Simulation summary

1. MnO₄W (P2/c): r2SCAN+rVV10 formation energy from the elements -2.34 eV per atom; vs measured: formation enthalpy = -1305 kJ/mol (monoclinic, 298 K)